{"formula": "AlIn2PAs2", "sg": "Cm", "case": "(010) facet, d_slab = 4.2 Å", "xc": "PBE0@PBE", "IP [eV]": 6.16}
{"formula": "cubic LaOF", "sg": "F-43m", "case": "(110) facet, d_slab = 4.1 Å", "xc": "LDA", "IP [eV]": 5.69}
{"formula": "Ga2NP", "sg": "P3m1", "case": "(11-20) surface, 3.6 Å film", "xc": "PBE", "IP [eV]": 5.44}
{"formula": "β-TaNO", "sg": "P21/c", "case": "(010) surface, 7.5 Å film", "xc": "HSE06@PBE", "IP [eV]": 3.96}